## GeBiSbTe4, two-dimensional (2D) nanosheet, uniaxial strain εyy = +4%, y in-plane and ⊥ shortest lattice vector
HSE06@PBE results
calculated band gap Eg: 0.9 eV

## Mn3Sn [I4/mmm], +2.4% biaxial strain in the (001) plane
PBEsol results
calculated band gap Eg: 0.0 eV
lab value: unstrained Mn3Sn (P63/mmc): band gap 0 eV (a metal, no gap)

## ordered GaAl0.5In0.5O3 [R3], under an applied pressure of 2 GPa
PBE0@PBE results
calculated band gap Eg: 5.1 eV

## Pb3HfTi2O9 [Cmmm]
LAK results
calculated band gap Eg: 2.7 eV

## ordered W0.25Mo0.75S2 [Pmm2]
HSE06@PBE results
calculated band gap Eg: 1.4 eV

## Mo2Te3S, sheet, +1.2% biaxial strain in its plane
HSE06@PBE results
calculated band gap Eg: 1.4 eV

## ordered InP0.5As0.5 [P-4m2], +2.25% strain along the [001] axis, no transverse cell relaxation
B3LYP results
calculated band gap Eg: 0.9 eV

## ordered PbS0.75Se0.25 [R-3m], -2.4% strain along the [0001] axis, no transverse cell relaxation
PBE0 results
calculated band gap Eg: 1.2 eV